Within r²SCAN+rVV10, the etch step (*N)2TiF2 + H2O(g) → (*N)TiF2(OH) + *NH (H2O breaking the Ti-N back bond; once the site has reacted with 1 HF; Ti in place of the reacting Si atom; the site also has a dative bond to *NH2) on β-Si3N4(0001) with 6.0 NH2 and 6.0 NH per nm² (1.50 nm² cell) (remark: not checked against measurements; other bonds change too) is found to have a reaction energy (from the separated reactants to the product, at the best site found) of -1.22 eV.
Within LAK on r²SCAN geometries, an O atom (bonded to 2 In and 2 Ga; 3.94 Å from the defect) at interstitial H (charge +1; as a hydroxyl; nearest metals In at 2.4 Å, Ga at 2.5 Å, In at 2.6 Å, Ga at 3.0 Å and Ga at 3.4 Å) in amorphous In-Ga mixed oxide with a molar In-to-Ga ratio of 1:5 (remark: such values missed their lab check; a learned potential made the glass) is found to have a quadrupole coupling C_Q of ¹⁷O of -1.52 MHz.
Within r²SCAN+rVV10, the point defect Sb_Te in tellurium-I is found to have a Bader charge of the Sb atom (defect charge -1) of 0.33 e.
Within B3LYP-D4/C-PCM, the third intermediate in the aqueous cleavage of the Hf-O bond of Hf(OH)2F-OHf(OH)3 (a cluster model of HfO2) by H2O2 (keeping its O-O bond) (3 further explicit waters, etchant at 1 mol/L, a path on which the metal first binds the new group; at this point: with the bond whole and a new group other than water on the metal) is found to have a Hf-O distance (bond to the leaving group) of 2.350 Å.
Within optB88-vdW//rev-vdW-DF2, the reaction TiCp(NH)Cl* → Ti(HCl)CpN* on N/Ti-terminated TiN(100) (remark: the same calculation in rev-vdW-DF2 missed its lab check; probably too high; only an estimate, as no saddle converged; the top lies below the separated reactants or products) is found to have an activation barrier from the adsorbed reactant of 3.02 eV.
Within HSE06 on r²SCAN geometries, a Zn atom (neighbours O at 1.93, 2.02, 2.03 and 2.32 Å; H at 1.82 Å; nearest metal Ga at 2.96 Å; 1.82 Å from the defect) at an O vacancy holding one H (charge 0; as H on metal; the missing O was bonded to 1 In, 1 Ga and 1 Zn; nearest metals Zn at 1.8 Å, Ga at 1.8 Å, In at 2.5 Å, Ga at 3.1 Å and Zn at 3.2 Å) in a-InGaZnO (In:Ga:Zn = 1:3:2) (remark: a learned potential made the glass; this form is never the stable one in HSE06) is found to have a net s spin on the atom (in its PAW sphere) of 0.007 electrons, a net p spin on the atom (in its PAW sphere) of 0.007 electrons and a net d spin on the atom (in its PAW sphere) of 0.004 electrons.
Within HSE06 on r²SCAN geometries, an O atom (bonded to 2 In and 1 Ga; 2.92 Å from the defect) at an O vacancy holding one H (charge -1; as H on metal; the missing O was bonded to 2 In and 1 Ga; nearest metals Ga at 1.5 Å, In at 1.8 Å, In at 2.3 Å, Zn at 3.1 Å and Zn at 3.2 Å) in amorphous InGaZnO4 (cooled at 3 K/ps) (remark: such values missed their lab check; a learned potential made the glass; it may ionize in a larger cell; metals trap two of the electrons, and in HSE06 such forms are almost never as stable as charge +1) is found to have a quadrupole coupling C_Q of ¹⁷O of 4.29 MHz.
Within ωB97X-D3(BJ), the post-reaction complex for the gas-phase ligand metathesis IrCl₃ + Si₂H₆ → IrHCl₂ + SiH₃SiH₂Cl (triplet) is found to have a Ir-Cl distance (bond that the reaction breaks) of 2.70 Å, a Ir-Cl Mayer bond order (bond that the reaction breaks) of 0.18, a Si-H distance (bond that the reaction breaks) of 4.80 Å, a Si-H Mayer bond order (bond that the reaction breaks) of 0.00, a Ir-H distance (bond that the reaction forms) of 1.55 Å and a Ir-H Mayer bond order (bond that the reaction forms) of 0.94.
the gas-phase dissociative ionization e⁻ + Ru(EtCp)(CO)2 → Ru(EtCp)(CO) + CO⁺ + 2 e⁻ was studied in r²SCAN-D4//ωB97X-D3(BJ) (remark: not checked against measurements), where its thermochemical threshold energy at 0 K equals 16.41 eV.
gaseous COI2 (name: diiodooxocarbon) was studied in ωB97X-D3(BJ), where its zero-point energy equals 0.241 eV.
Li diffusion via vacancies in NiAl (nickel monoaluminide) (Pm3̄m) (on Al's site, paired with a vacancy of Al) was studied in r²SCAN, where its Bader charge of Li (at the transition state) equals 0.84 e, its magnetic moment of Li (at the transition state) equals 0.0 μB, its relaxation volume (at the transition state) equals -1.3 Å³, its shortest Li-Ni distance (at the transition state) equals 2.48 Å and its shortest Li-Al distance (at the transition state) equals 2.77 Å.
Within RPBE on rescaled r²SCAN geometries, the point defect Nᵢ in V (vanadium metal) (Im3̄m) (most stable site, N next to 6 V, N taken from N2 gas) (remark: the same calculation in r2SCAN missed its lab check on heats of solution; run without spin, though r2SCAN would give the crystal moments) is found to have a solution energy (without zero-point energy) of -2.46 eV and a solution energy (with zero-point energy from r2SCAN) of -2.42 eV.
Within r²SCAN, Mo diffusion via vacancies in Cu (copper) (Fm3̄m) (on Cu's site, paired with a vacancy of Cu) is found to have a Bader charge of Mo (in the lowest state) of 0.59 e, a magnetic moment of Mo (in the lowest state) of 0.57 μB, a relaxation volume (in the lowest state) of 1.9 Å³ and a shortest Mo-Cu distance (in the lowest state) of 2.56 Å.
Within r²SCAN, O-substituted wurtzite Al₀.₆₇Sc₀.₃₃N (anion-site fraction 12.5%) with compensating cation vacancies (cation-site fraction 4.17%) (stress-free, one quasi-random Al30Sc16N42O6 cell, uniform polarization reversal through the layered hexagonal structure) (remark: not checked against measurements) is found to have a switching barrier of 105.3 meV per formula unit and an energy of the reversed state relative to the start, with the dopants left in place of 21.1 meV per formula unit.
Within rev-vdW-DF2//r²SCAN+rVV10, the reaction H(surface) + 1/2 Cl2(g) → Cl(surface) + 1/2 H2(g) on Si(110), with one H on each top Si atom, after replacing 7.2 H per nm² by Cl (1.25 nm² cell) (remark: r2SCAN+rVV10 missed its lab check on metals) is found to have a mean reaction energy (from zero up to this coverage) of -1.57 eV.
an intermediate in the gas-phase ligand-exchange reaction TaI₅ + AlH₃ → TaHI₄ + AlH₂I (singlet, with both the old and the new bonds) was studied in ωB97M-V//ωB97X-D3(BJ) (remark: not checked against measurements), where its enthalpy at 298 K relative to the separated reactants equals -134.8 kJ/mol.
the gas-phase oxidative addition RhCp + CH4 → RhH(CH3)Cp was studied in r²SCAN-D4 on a saddle from the learned potential OrbMol-v2 (remark: not checked against measurements; DFT didn't confirm this saddle), where its transition-state electronic energy relative to the separated reactants (triplet path, step 1 of 2) equals 243.4 kJ/mol.
the coincidence interface of Ir(111) with Al-terminated α-Al2O3(0001) (matched at 3:1 surface cells, rotated by 30°, Al2O3 strained by -1.1% and -1.1%) was studied in RPBE (remark: not checked against measurements; an idealized interface), where its work of cleaving inside the Ir, leaving its interfacial layer attached equals 4.07 J/m².
yttrium- and scandium-doped Pca2_1 HfO₂ with the two dopants on 3.12% and 3.12% of the cation sites respectively and 1.56% of the O sites vacant for charge compensation (stress-free, one quasi-random Hf30YScO63 cell, uniform polarization reversal with the polar and spacer layers swapping roles) was studied in r²SCAN+rVV10, where its mean travel of the anions relative to the cations equals 0.550 Å and its effective charge of an anion over its travel equals -1.94 e.
Within CCSD(T)//ωB97X-D3(BJ), the gas-phase dissociation Ge(vinyl)2 → Ge(vinyl) + C2H3 (remark: not checked against measurements) is found to have a bond dissociation energy at 0 K of 3.25 eV.
the reaction Ir(acac)(CO)2* → Ir(CO)2* + acac* on Si-terminated IrSi(011) (axes b < a < c) (acac: acetylacetonate) was studied in RPBE//rev-vdW-DF2 (remark: this method puts whole depositions too far uphill), where its reaction energy (each species adsorbed separately) equals -1.10 eV.
Within r²SCAN, Ag at the Σ3 (111)[1-10] symmetric tilt grain boundary in bcc Mo (one solute atom per 0.69 nm²) (remark: only its sign was checked against measurements) is found to have a Rice-Wang change in the work of separation per solute atom (negative if embrittling) (solute at its most stable site on either fracture surface) of -0.99 eV and a change in the work of separation per area (solute at its most stable site on either fracture surface) of -0.23 J/m².
Within ωB97M-V//ωB97X-D3(BJ), the bimolecular gas-phase insertion step SiCl₂ + InCl₃ → In(SiCl₃)Cl₂ is found to have a reaction enthalpy at 298 K of -155.4 kJ/mol, a Gibbs energy of reaction at 100 °C and 1 bar of -94.4 kJ/mol, a Gibbs energy of reaction at 200 °C and 1 bar of -77.1 kJ/mol, a Gibbs energy of reaction at 300 °C and 1 bar of -59.8 kJ/mol and a Gibbs energy of reaction at 400 °C and 1 bar of -42.5 kJ/mol.
The reaction Hf-O + HCl → Hf-Cl + H-O of one molecule with one Hf-O bond in a-HfO₂ (at one 2.21 Å bond picked for a low transition state, with the attacked Hf bonded to 7 O, and the leaving O to 3 Hf at angles of 93° and 122° to the bond) was studied in r²SCAN+rVV10 (remark: this method missed its lab check on reaction energies; a learned potential made the glass; other bonds change too; the search is unsure in glasses with a metal; the molecule falls apart with no barrier; the attacked bond doesn't fully break; includes a lasting rearrangement of the glass), where its reaction energy (from the free gas and the empty glass, negative if favourable) equals 0.64 eV.
the gas-phase oxidative addition of N₂H₄ to RhCl(CO) to form Rh(NH₂)₂Cl(CO) was studied in ωB97X-D3(BJ), where its Hirshfeld charge on the Rh in the first reactant equals 0.40 e, its N-N distance (reacting bond in the second reactant) equals 1.42 Å, its N-N Mayer bond order (reacting bond in the second reactant) equals 1.08 and its Hirshfeld charge on the N at the reaction site in the second reactant equals -0.23 e.
Within transition-state theory with Eckart tunneling on PW6B95-D3(BJ)//ωB97X-D3(BJ), TaCl₅ + SiH(CH₃)₃ → TaHCl₄ + SiCl(CH₃)₃ (gas-phase ligand exchange) (remark: not checked against measurements) is found to have a log10 of the rate constant in cm³ molecule⁻¹ s⁻¹ (100 °C, high-pressure limit) of -21.3, a log10 of the rate constant in cm³ molecule⁻¹ s⁻¹ (200 °C, high-pressure limit) of -19.9, a log10 of the rate constant in cm³ molecule⁻¹ s⁻¹ (300 °C, high-pressure limit) of -19.0 and a log10 of the rate constant in cm³ molecule⁻¹ s⁻¹ (400 °C, high-pressure limit) of -18.3.
Si (Fd-3m) with As on 0.781% of the Si sites (3.9×10²⁰ cm⁻³) (periodic array of neutral dopants, at the undoped r2SCAN lattice) was studied in r²SCAN, where its mean linear lattice strain if the cell were freed equals -0.001 % and its linear lattice strain per dopant density equals -0.03 Å³.
Cu_6 cluster on the clean TiC(100) surface (lowest flat-lying form) was studied in r²SCAN+rVV10, where its shortest Cu-Cu distance within the cluster equals 2.33 Å, its shortest distance to a surface C atom equals 1.94 Å, its net Bader charge on the cluster equals 0.30 e, its net Hirshfeld spin moment on the cluster equals 0.0 μB and its adhesion energy against the free cluster frozen in this shape (positive if bound) equals 10.28 eV.
the aqueous half-reaction [Mn(NH3)6]³⁺ + e⁻ ⇌ [Mn(NH3)6]²⁺ was studied in r²SCAN-D4/SMD//B3LYP-D4 with no outer waters and a literature proton hydration energy (remark: the same calculation in ωB97M-V/SMD missed its lab check; the method's mean absolute error on like measurements is 0.26 V), where its standard reduction potential vs SHE equals 0.50 V.
Within transition-state theory on ωB97M-V//r²SCAN+rVV10, the reaction Ge2H6(g) → GeH3* + GeH3* (dissociative adsorption; GeH3 goes to the Si atom and GeH3 to the Ge atom) at the two atoms of one dimer (bare Si and bare Ge) on otherwise H-covered Si(001)-2×1 (2.36 nm² cell) (remark: r2SCAN+rVV10 missed its lab check on barriers; a lower path may exist) is found to have a log10 of the rate of crossing the barrier in s⁻¹ (from the gas at 1 Torr, per free site, 400 °C) of -0.7, a log10 of the rate of crossing the barrier in s⁻¹ (from the gas at 1 Torr, per free site, 600 °C) of -0.1, a log10 of the rate of crossing the barrier in s⁻¹ (from the gas at 1 Torr, per free site, 800 °C) of 0.4, a log10 of the rate of crossing the barrier in s⁻¹ (from the gas at 1 Torr, per free site, 1000 °C) of 0.7, a log10 of the rate constant of crossing the barrier in s⁻¹ (from the adsorbed state, 400 °C) of 6.0 and a log10 of the rate constant of crossing the barrier in s⁻¹ (from the adsorbed state, 600 °C) of 7.5.
rutile-type TiO₂ with 1 Al and 1 P substituted on the Ti sublattice per 16-formula-unit cell (lowest arrangement found, stress-free, space group P1) was studied in DD-PBE0 on r²SCAN+rVV10 geometries (remark: not checked against measurements; the rutile cell can't hold a distortion that may lower it), where its calculated band gap equals 3.33 eV.
gaseous Mg(iPr)Cl (name: chloro(isopropyl)magnesium) was studied in ωB97X-D3(BJ), where its Hirshfeld charge on the Mg atom equals 0.67 e, its Hirshfeld charge on the isopropyl ligand equals -0.29 e and its Hirshfeld charge on the Cl atom equals -0.38 e.